Calculated properties

PBEsol gives the (010) surface plane of CaAg2ZnF8 (No. 12) (10.3 Å thick layer) a work function of 7.08 eV.

PBEsol predicts that the (11-20) surface plane of HfMoN2 (No. 187) (5.9 Å thick layer) has a work function of 3.98 eV.